Computed values

Crystal	Space group	System	Theory	Vacuum work function [eV]
IrNi3B2	-	(100) film, about 11 Å thick ({111} on the underlying cubic axes), with Pd for the outermost Ir	DFT (PBEsol)	4.72
Ba2Zn	I4/mcm	(101) surface, 13.7 Å film	optPBE-vdW	2.69
tetragonal MnCo<sub>5</sub>Zn<sub>2</sub>	I4/mmm	(100)-oriented surface, d<sub>slab</sub> = 6.0 Å	DFT (r2SCAN)	4.83
MoO2	-	(110) film, about 10 Å thick, with S for the outermost O	rev-vdW-DF2	5.17